Crystal; System; Theory; Remark; Result
SiO2 on Si(001) under 1.5% biaxial compression; "Si atom (bonded to 1 O at 1.66 Å and 3 Si at 2.28 to 2.54 Å; 1.3 Å from the defect's centre; 0.9 Å into the Si from the interface) at an O vacancy (charge 0; 0.4 Å into the Si from the interface) in a stack"; HSE06 ΔSCF; "atoms' shifts narrowly missed their lab check; one small model of the interface; the frozen core made Si's shifts 12% too large in test molecules"; core-level Si 2p binding-energy shift (relative to the same atom without the defect) -0.51 eV
SiO₂ on a 4H-SiC(1-100) substrate; mean line of the regular Si atoms inside the amorphous SiO2 in a stack; PBEsol ΔSCF on HSE06 geometries; "one small model of the interface; the frozen core made Si's shifts 12% too large in test molecules; includes this model's interface dipole"; core-level Si 2p binding-energy shift (relative to the mean line inside the 4H-SiC) 2.49 eV
Si; Tc interstitial (Tcᵢ), charge +1, atom: Si with 4 Si at 2.33 to 2.40 Å and 1 Tc at 2.43 Å, 2.4 Å from the defect; PBEsol ΔSCF on r2SCAN geometries; "such values missed their lab check; one k-point can split like atoms by about 0.3 eV; the frozen core may make Si's shifts 10 to 20% too large"; core-level Si 2p binding-energy shift (relative to the perfect crystal) 0.54 eV
SiO₂/Si₀.₇₅Ge₀.₂₅(110) stack with the Si₀.₇₅Ge₀.₂₅ coherently strained to silicon; "Si atom (bonded to 3 O at 1.63 to 1.64 Å and 1 Si at 2.55 Å; 1.4 Å from the defect's centre; 4.5 Å into the amorphous SiO2 from the interface) at an O vacancy (charge 0; 5.5 Å into the amorphous SiO2 from the interface) in a stack"; HSE06 ΔSCF; "atoms' shifts narrowly missed their lab check; one small model of the interface; the frozen core made Si's shifts 12% too large in test molecules; includes this model's interface dipole"; core-level Si 2p binding-energy shift (relative to the mean line inside the Si0.75Ge0.25 without the defect) 3.34 eV